Relaxed structures from a DFT study of Be on Si's site at the 90° Shockley partial in Si (Fd-3m)

They can include metastable forms and reference structures, such as a clean host or a free molecule. Learned potentials proposed many of the starting structures, and made any amorphous part.

The defect in the dipole's cell (BeSi575, charge -1, net moment 1 μB), relaxed in r2SCAN:
576
Lattice="18.8602 -18.9094 0.0129 21.0645 18.9094 -0.0214 0 0 15.3992" pbc="T T T"
Si 19.634 -16.149 0.015
Si 21.822 -15.347 0.017
Si 15.062 -13.004 0.011
Si 21.736 -12.99 0.013
Si 17.285 -12.206 0.015
Si 23.921 -12.159 0.013
Si 10.547 -9.868 0.015
Si 17.261 -9.839 0.012
Si 23.901 -9.817 0.01
Si 19.488 -9.052 0.012
Si 19.525 -6.691 0.013
Si 26.135 -6.695 0.003
Si 8.258 -5.883 0.009
Si 15.072 -5.897 0.006
Si 21.754 -5.9 0.01
Si 28.347 -5.929 0.025
Si 28.398 -3.585 0.036
Si 15.173 -3.53 0.005
Si 21.867 -3.541 0.011
Si 3.674 -2.756 0.017
Si 17.449 -2.757 0.007
Si 24.103 -2.75 0.002
Si 17.749 -0.407 0.015
Si 1.072 0.396 0.023
Si 19.99 0.396 -0.004
Si 20.266 2.746 0.008
Si 33.996 2.692 0.003
Si 7.337 2.791 0.001
Si 13.745 2.893 0.018
Si 29.321 3.431 0.043
Si 22.517 3.541 0.007
Si 36.208 3.539 -0.001
Si 15.955 3.602 0.008
Si 29.355 5.828 0.021
Si 16.016 5.937 0.01
Si 22.62 5.901 0.005
Si 31.603 6.638 -0.004
Si 18.227 6.708 0.004
Si 24.864 6.677 0.007
Si 24.892 9.045 0.003
Si 11.642 9.063 -0.01
Si 18.247 9.055 0.003
Si 13.85 9.822 0.025
Si 20.455 9.848 -0.002
Si 27.127 9.829 0.012
Si 20.418 12.205 -0.007
Si 27.101 12.205 0
Si 16.015 12.94 -0.015
Si 22.627 12.995 -0.007
Si 22.53 15.354 -0.011
Si 18.091 16.133 -0.019
Si 30.611 -2.859 0.145
Si 3.339 -0.397 0.078
Si 7.626 0.428 0.071
Si 13.824 12.153 0.053
Si 13.351 0.611 0.264
Si 31.118 -0.61 0.678
Si 11.136 0.615 1.256
Si 33.325 -0.605 1.663
Si 11.722 -3.424 1.806
Si 10.578 2.867 1.761
Si 16.313 -16.149 1.934
Si 18.515 -15.347 1.94
Si 18.418 -12.99 1.936
Si 25.022 -12.958 1.923
Si 13.892 -12.258 1.935
Si 20.626 -12.198 1.936
Si 13.892 -9.864 1.929
Si 20.598 -9.842 1.934
Si 27.188 -9.818 1.908
Si 16.132 -9.063 1.939
Si 29.406 -9.096 1.928
Si 9.43 -9.042 1.941
Si 22.806 -9.041 1.936
Si 29.403 -6.777 1.935
Si 16.17 -6.686 1.942
Si 22.839 -6.69 1.935
Si 9.435 -6.636 1.929
Si 18.418 -5.907 1.939
Si 25.055 -5.907 1.929
Si 11.688 -5.824 1.869
Si 25.148 -3.555 1.933
Si 4.83 -3.533 1.946
Si 18.527 -3.543 1.943
Si 33.746 -2.896 1.925
Si 20.779 -2.752 1.933
Si 14.061 -2.701 1.91
Si 21.05 -0.399 1.922
Si 27.599 -0.424 1.899
Si 23.319 0.391 1.878
Si 37.68 0.397 1.891
Si 23.62 2.741 1.926
Si 4.071 2.762 1.932
Si 16.97 2.753 1.938
Si 32.723 3.378 1.924
Si 19.197 3.544 1.935
Si 25.912 3.494 1.925
Si 6.223 3.608 1.905
Si 12.712 3.728 1.923
Si 32.716 5.796 1.917
Si 19.299 5.899 1.929
Si 25.986 5.87 1.926
Si 12.734 6.036 1.932
Si 14.951 6.734 1.936
Si 21.523 6.696 1.929
Si 8.341 6.768 1.863
Si 28.265 9.031 1.937
Si 14.954 9.061 1.945
Si 21.555 9.056 1.926
Si 17.152 9.846 1.928
Si 23.779 9.846 1.925
Si 17.114 12.189 1.923
Si 23.752 12.212 1.921
Si 19.305 12.989 1.919
Si 25.976 13.011 1.924
Si 19.202 15.34 1.908
Si 21.388 16.144 1.91
Si 21.06 18.501 1.912
Si 31.596 -6.014 2.018
Si 27.364 -2.784 1.96
Si 7.054 -2.705 1.955
Si 14.534 -0.373 2.011
Si 4.472 0.415 1.998
Si 16.754 0.399 1.963
Si 30.373 2.641 2.026
Si 28.248 6.632 1.959
Si 31.575 -3.689 2.082
Si 6.787 -0.339 2.106
Si 29.795 0.334 2.336
Si 11.236 -0.341 3.465
Si 34.255 0.336 3.667
Si 9.466 3.683 3.696
Si 26.09 -9.068 3.841
Si 12.776 -9.032 3.846
Si 12.794 -6.632 3.825
Si 10.66 -2.648 3.755
Si 24.297 -0.403 3.838
Si 36.562 -0.417 3.778
Si 1.088 0.403 3.835
Si 26.515 0.368 3.796
Si 33.981 2.702 3.822
Si 13.687 2.781 3.829
Si 36.204 3.53 3.831
Si 9.449 6.008 3.765
Si 24.875 6.686 3.847
Si 18.237 9.036 3.849
Si 24.908 9.062 3.846
Si 20.41 12.194 3.845
Si 27.143 12.256 3.845
Si 22.617 12.986 3.844
Si 22.513 15.343 3.836
Si 18.105 16.145 3.834
Si 19.64 -16.146 3.865
Si 21.827 -15.342 3.869
Si 15.061 -13.012 3.855
Si 21.731 -12.992 3.862
Si 17.285 -12.214 3.86
Si 23.924 -12.193 3.858
Si 10.547 -9.872 3.861
Si 17.263 -9.849 3.859
Si 23.891 -9.85 3.857
Si 19.488 -9.06 3.859
Si 19.525 -6.7 3.859
Si 26.096 -6.74 3.853
Si 28.311 -6.038 3.856
Si 15.057 -5.87 3.865
Si 21.75 -5.904 3.859
Si 8.321 -5.802 3.863
Si 28.332 -3.731 3.868
Si 34.815 -3.612 3.875
Si 15.133 -3.493 3.871
Si 21.856 -3.548 3.857
Si 8.309 -3.387 3.854
Si 3.649 -2.765 3.861
Si 24.083 -2.758 3.855
Si 17.428 -2.744 3.87
Si 3.323 -0.405 3.864
Si 17.728 -0.394 3.926
Si 13.435 0.424 3.904
Si 19.998 0.395 3.88
Si 20.274 2.747 3.859
Si 26.984 2.699 3.883
Si 7.292 2.893 3.857
Si 15.905 3.549 3.859
Si 22.525 3.54 3.851
Si 29.353 5.821 3.913
Si 15.995 5.9 3.859
Si 22.629 5.904 3.85
Si 31.606 6.633 3.852
Si 18.21 6.685 3.853
Si 11.642 6.771 3.853
Si 11.639 9.091 3.86
Si 13.858 9.813 3.877
Si 20.445 9.837 3.851
Si 27.148 9.865 3.853
Si 13.841 12.135 3.907
Si 16.019 12.954 3.859
Si 30.468 -2.873 4.02
Si 29.322 3.422 3.976
Si 7.699 0.603 4.123
Si 29.903 -0.623 4.533
Si 9.904 0.607 5.124
Si 27.697 -0.614 5.543
Si 10.443 2.85 5.629
Si 11.712 -3.433 5.74
Si 33.415 -0.429 5.697
Si 37.694 0.395 5.698
Si 8.355 6.749 5.716
Si 21.097 18.51 5.738
Si 16.294 -16.155 5.783
Si 18.502 -15.357 5.789
Si 18.41 -12.998 5.789
Si 25.02 -12.944 5.797
Si 13.938 -12.208 5.781
Si 20.619 -12.207 5.789
Si 20.588 -9.851 5.787
Si 13.915 -9.831 5.77
Si 27.195 -9.828 5.762
Si 22.796 -9.058 5.782
Si 29.401 -9.064 5.795
Si 9.429 -9.046 5.788
Si 16.151 -9.048 5.782
Si 16.184 -6.68 5.78
Si 22.822 -6.712 5.785
Si 29.399 -6.742 5.805
Si 9.434 -6.645 5.785
Si 31.605 -6.003 5.839
Si 18.43 -5.905 5.784
Si 25.032 -5.941 5.78
Si 11.682 -5.831 5.763
Si 25.097 -3.606 5.785
Si 4.813 -3.549 5.779
Si 18.54 -3.546 5.784
Si 27.307 -2.899 5.779
Si 20.791 -2.751 5.786
Si 33.702 -2.794 5.777
Si 7.023 -2.707 5.77
Si 14.022 -2.696 5.82
Si 21.071 -0.401 5.798
Si 4.307 0.407 5.819
Si 23.309 0.402 5.787
Si 16.958 2.747 5.788
Si 4.073 2.773 5.782
Si 23.604 2.753 5.785
Si 19.193 3.536 5.782
Si 25.878 3.527 5.789
Si 32.855 3.504 5.782
Si 6.231 3.63 5.801
Si 12.657 3.582 5.756
Si 12.702 5.927 5.764
Si 19.297 5.896 5.779
Si 25.973 5.894 5.781
Si 32.782 5.879 5.772
Si 14.917 6.689 5.784
Si 21.524 6.687 5.777
Si 28.227 6.671 5.806
Si 14.938 9.027 5.796
Si 21.554 9.048 5.774
Si 28.256 9.054 5.783
Si 17.145 9.813 5.774
Si 23.779 9.835 5.773
Si 17.12 12.155 5.769
Si 23.747 12.201 5.767
Si 19.304 12.986 5.768
Si 25.968 12.996 5.769
Si 19.213 15.344 5.761
Si 21.4 16.147 5.763
Si 31.577 -3.681 5.895
Si 6.519 -0.373 5.882
Si 16.598 0.404 5.853
Si 30.632 2.676 5.882
Si 14.272 -0.335 5.95
Si 31.235 0.366 6.162
Si 9.81 -0.373 7.31
Si 10.407 -2.681 7.597
Si 26.792 0.327 7.567
Si 34.512 0.368 7.592
Si 9.462 3.675 7.588
Si 9.44 5.998 7.643
Si 19.633 -16.149 7.717
Si 21.822 -15.348 7.719
Si 15.069 -12.997 7.713
Si 21.735 -12.99 7.714
Si 17.29 -12.202 7.715
Si 23.92 -12.16 7.713
Si 10.549 -9.864 7.714
Si 17.264 -9.836 7.713
Si 23.9 -9.818 7.711
Si 12.785 -9.051 7.697
Si 19.49 -9.05 7.713
Si 26.108 -9.035 7.688
Si 12.817 -6.666 7.675
Si 19.526 -6.689 7.714
Si 26.134 -6.695 7.705
Si 8.258 -5.882 7.709
Si 15.074 -5.895 7.707
Si 21.755 -5.898 7.713
Si 28.346 -5.928 7.727
Si 28.396 -3.583 7.74
Si 34.806 -3.635 7.677
Si 8.183 -3.509 7.698
Si 15.175 -3.529 7.707
Si 21.867 -3.539 7.715
Si 3.674 -2.756 7.719
Si 17.451 -2.756 7.71
Si 24.103 -2.749 7.712
Si 17.753 -0.407 7.722
Si 24.471 -0.407 7.65
Si 36.719 -0.411 7.654
Si 1.069 0.396 7.73
Si 19.997 0.395 7.71
Si 20.267 2.746 7.711
Si 27.033 2.691 7.671
Si 34.01 2.704 7.711
Si 7.336 2.791 7.701
Si 13.744 2.892 7.718
Si 29.338 3.44 7.74
Si 22.517 3.54 7.713
Si 36.218 3.546 7.7
Si 15.955 3.602 7.709
Si 29.36 5.833 7.712
Si 16.016 5.937 7.71
Si 22.62 5.9 7.707
Si 31.608 6.645 7.696
Si 11.645 6.741 7.684
Si 18.227 6.708 7.704
Si 24.864 6.677 7.71
Si 24.892 9.045 7.703
Si 11.642 9.063 7.693
Si 18.247 9.055 7.704
Si 13.852 9.818 7.72
Si 20.455 9.849 7.699
Si 27.127 9.83 7.712
Si 13.829 12.147 7.749
Si 20.418 12.205 7.695
Si 27.1 12.206 7.699
Si 16.02 12.939 7.682
Si 22.627 12.996 7.694
Si 22.53 15.355 7.691
Si 18.101 16.134 7.682
Si 3.337 -0.397 7.781
Si 7.624 0.428 7.771
Si 30.611 -2.855 7.858
Si 13.35 0.61 7.965
Si 31.12 -0.596 8.339
Si 11.134 0.615 8.955
Si 33.323 -0.615 9.338
Si 11.721 -3.424 9.506
Si 10.577 2.866 9.46
Si 16.312 -16.149 9.641
Si 18.515 -15.347 9.643
Si 18.419 -12.989 9.638
Si 25.022 -12.958 9.624
Si 13.893 -12.254 9.635
Si 20.627 -12.197 9.637
Si 13.894 -9.862 9.629
Si 20.6 -9.84 9.635
Si 27.188 -9.817 9.61
Si 16.134 -9.061 9.64
Si 29.404 -9.09 9.629
Si 9.431 -9.041 9.641
Si 22.809 -9.037 9.637
Si 29.403 -6.77 9.64
Si 16.172 -6.684 9.643
Si 22.846 -6.686 9.636
Si 9.435 -6.636 9.629
Si 18.421 -5.905 9.641
Si 25.062 -5.899 9.631
Si 11.688 -5.823 9.569
Si 4.829 -3.533 9.647
Si 18.532 -3.541 9.646
Si 25.17 -3.547 9.636
Si 33.737 -2.905 9.614
Si 14.061 -2.701 9.61
Si 20.787 -2.75 9.639
Si 21.079 -0.4 9.629
Si 27.687 -0.414 9.594
Si 23.364 0.384 9.592
Si 37.683 0.398 9.618
Si 23.634 2.737 9.625
Si 4.071 2.762 9.633
Si 16.97 2.754 9.639
Si 32.717 3.385 9.622
Si 19.197 3.544 9.636
Si 25.926 3.485 9.623
Si 6.223 3.609 9.605
Si 12.711 3.729 9.622
Si 32.72 5.799 9.616
Si 19.299 5.9 9.63
Si 25.992 5.863 9.623
Si 12.734 6.036 9.632
Si 14.95 6.736 9.635
Si 21.523 6.696 9.63
Si 8.34 6.77 9.564
Si 28.266 9.029 9.635
Si 14.953 9.063 9.644
Si 21.555 9.056 9.626
Si 17.151 9.847 9.628
Si 23.78 9.846 9.626
Si 17.112 12.19 9.624
Si 23.752 12.211 9.622
Si 19.304 12.989 9.62
Si 25.976 13.01 9.625
Si 19.202 15.34 9.612
Si 21.388 16.144 9.614
Si 21.062 18.502 9.627
Si 31.601 -6.018 9.706
Si 27.386 -2.767 9.672
Si 7.054 -2.705 9.656
Si 14.533 -0.373 9.711
Si 4.472 0.415 9.7
Si 16.753 0.399 9.665
Si 30.381 2.626 9.705
Si 28.252 6.63 9.655
Si 31.568 -3.703 9.799
Si 6.786 -0.339 9.806
Si 29.889 0.316 10.076
Si 11.234 -0.342 11.164
Si 34.19 0.316 11.377
Si 9.466 3.683 11.395
Si 26.096 -9.056 11.542
Si 12.775 -9.032 11.546
Si 12.794 -6.632 11.525
Si 10.659 -2.648 11.454
Si 36.523 -0.421 11.488
Si 1.091 0.404 11.544
Si 26.629 0.352 11.527
Si 33.962 2.69 11.522
Si 13.686 2.782 11.529
Si 22.531 3.538 11.548
Si 36.189 3.523 11.533
Si 22.632 5.902 11.549
Si 9.449 6.008 11.465
Si 31.604 6.633 11.549
Si 24.879 6.682 11.544
Si 18.236 9.038 11.549
Si 24.91 9.059 11.545
Si 20.409 12.194 11.545
Si 27.145 12.253 11.545
Si 22.616 12.985 11.544
Si 22.512 15.342 11.538
Si 18.094 16.145 11.534
Si 19.641 -16.145 11.567
Si 21.827 -15.34 11.57
Si 15.055 -13.018 11.556
Si 21.733 -12.989 11.562
Si 17.28 -12.217 11.561
Si 23.926 -12.189 11.558
Si 10.547 -9.873 11.561
Si 17.263 -9.85 11.559
Si 23.897 -9.844 11.557
Si 19.489 -9.059 11.56
Si 19.53 -6.698 11.56
Si 26.113 -6.725 11.554
Si 28.322 -5.999 11.558
Si 15.057 -5.87 11.565
Si 21.757 -5.9 11.56
Si 8.321 -5.803 11.563
Si 28.4 -3.685 11.571
Si 34.803 -3.611 11.571
Si 15.133 -3.493 11.571
Si 21.873 -3.544 11.56
Si 8.309 -3.388 11.553
Si 3.649 -2.766 11.563
Si 24.106 -2.753 11.56
Si 17.429 -2.743 11.569
Si 3.325 -0.405 11.569
Si 17.733 -0.394 11.624
Si 24.378 -0.404 11.552
Si 13.432 0.425 11.603
Si 20.007 0.395 11.576
Si 20.279 2.747 11.557
Si 27.008 2.695 11.58
Si 7.292 2.893 11.557
Si 15.904 3.552 11.559
Si 29.356 5.816 11.607
Si 15.993 5.903 11.559
Si 18.209 6.687 11.553
Si 11.641 6.773 11.553
Si 11.637 9.092 11.559
Si 13.856 9.815 11.577
Si 20.444 9.838 11.55
Si 27.15 9.86 11.553
Si 13.835 12.137 11.605
Si 16.012 12.956 11.558
Si 30.517 -2.756 11.689
Si 29.334 3.419 11.659
Si 7.7 0.603 11.823
Be 29.997 -0.637 12.096
Si 9.905 0.607 12.824
Si 27.858 -0.554 13.32
Si 10.444 2.851 13.328
Si 11.712 -3.434 13.439
Si 33.271 -0.463 13.386
Si 37.674 0.39 13.396
Si 8.355 6.749 13.415
Si 21.085 18.509 13.439
Si 16.287 -16.158 13.481
Si 18.497 -15.358 13.489
Si 18.409 -12.998 13.488
Si 25.021 -12.943 13.496
Si 13.926 -12.219 13.481
Si 20.619 -12.205 13.488
Si 13.91 -9.839 13.469
Si 20.592 -9.848 13.487
Si 27.195 -9.827 13.46
Si 16.147 -9.052 13.481
Si 22.801 -9.051 13.481
Si 29.399 -9.062 13.494
Si 9.429 -9.048 13.487
Si 16.183 -6.683 13.479
Si 22.835 -6.702 13.485
Si 29.397 -6.741 13.499
Si 9.434 -6.646 13.484
Si 31.601 -6.001 13.542
Si 18.429 -5.906 13.482
Si 25.048 -5.921 13.479
Si 11.682 -5.832 13.463
Si 4.814 -3.551 13.478
Si 25.143 -3.58 13.486
Si 18.542 -3.547 13.481
Si 20.794 -2.751 13.482
Si 27.36 -2.839 13.474
Si 33.68 -2.806 13.475
Si 7.024 -2.708 13.47
Si 14.021 -2.696 13.519
Si 21.083 -0.401 13.491
Si 4.312 0.408 13.519
Si 16.596 0.405 13.547
Si 23.327 0.399 13.474
Si 16.958 2.748 13.485
Si 4.075 2.773 13.481
Si 23.611 2.751 13.482
Si 19.194 3.537 13.478
Si 25.885 3.524 13.48
Si 32.828 3.479 13.482
Si 6.232 3.631 13.5
Si 12.658 3.583 13.455
Si 12.702 5.928 13.463
Si 19.297 5.897 13.477
Si 25.975 5.891 13.48
Si 32.767 5.861 13.47
Si 14.916 6.693 13.485
Si 21.525 6.687 13.474
Si 28.23 6.663 13.503
Si 14.935 9.032 13.498
Si 21.554 9.048 13.472
Si 28.257 9.048 13.485
Si 17.142 9.816 13.475
Si 23.78 9.834 13.471
Si 17.115 12.158 13.468
Si 23.748 12.199 13.466
Si 19.3 12.987 13.468
Si 25.969 12.994 13.468
Si 19.205 15.344 13.459
Si 21.394 16.146 13.463
Si 31.55 -3.683 13.554
Si 6.522 -0.374 13.582
Si 14.271 -0.334 13.648
Si 30.595 2.646 13.582
Si 31.019 0.308 13.878
Si 9.812 -0.373 15.01
Si 10.408 -2.681 15.296
Si 36.675 -0.416 15.338
Si 26.768 0.332 15.253
Si 34.444 0.351 15.255
Si 9.463 3.676 15.288
Si 9.44 5.998 15.342
Si 12.783 -9.054 15.396
Si 26.108 -9.035 15.386
Si 12.815 -6.668 15.374
Si 34.794 -3.633 15.375
Si 8.184 -3.509 15.397
Si 24.453 -0.406 15.357
Si 27.015 2.693 15.379
Si 11.645 6.74 15.383
